DFT results

LaRu2SiAs (I4mm) / PET-OMAD-S (machine-learned potential) / lowest optical phonon frequency at Γ (imaginary shown as negative) 101.4 cm-1